According to RPBE, the (110) surface of chalcopyrite MgSnAs2 (I-42d) has an adsorption energy of O by RPBE of 0.17 eV, an adsorption energy of CO by RPBE of -0.26 eV and an adsorption energy of O less that of CO by RPBE of 0.43 eV.
At the RPBE level, the (110) surface of Co (P4132) shows an adsorption energy of O by RPBE of 0.22 eV.
According to RPBE, the (112) facet of AlFe3Pt4 (Pmmm) has an adsorption energy of O by RPBE of 0.008 eV.
According to RPBE, the (110) facet of Cu3LaO4 (Pm-3n) has an adsorption energy of O by RPBE of 2.26 eV.
At the RPBE level, the (111) facet of Mo2O7Y2 pyrochlore shows an adsorption energy of O by RPBE of -1.38 eV, an adsorption energy of Cl by RPBE of -1.99 eV and an adsorption energy of O less that of Cl by RPBE of 0.61 eV.
At the RPBE level, the (110) facet of Al2Co2Fe (I4/mmm) (slab: large) shows an adsorption energy of O by RPBE of -0.718 eV.
At the RPBE level, the (131) facet of GaGeHf (Cmcm) (slab: large) shows an adsorption energy of O by RPBE of -1.346 eV.
According to RPBE, the (0001) surface of V4GaSnC2 (P-6m2) has an adsorption energy of O by RPBE of -1.027 eV.
According to RPBE, the (111) facet of AlFe4Zr (F-43m) has an adsorption energy of O by RPBE of -1.223 eV.
According to RPBE, the (001) facet of TiV3 (P4/nmm) has an adsorption energy of O by RPBE of -3.04 eV, an adsorption energy of CO by RPBE of -3.17 eV and an adsorption energy of O less that of CO by RPBE of 0.13 eV.
At the RPBE level, the (0001) surface of Fe3Ni13 (P-6m2) shows an adsorption energy of O by RPBE of 0.088 eV.
According to RPBE, the (112) facet of Al3AuLa (I4mm) (slab: large) has an adsorption energy of O by RPBE of -1.821 eV.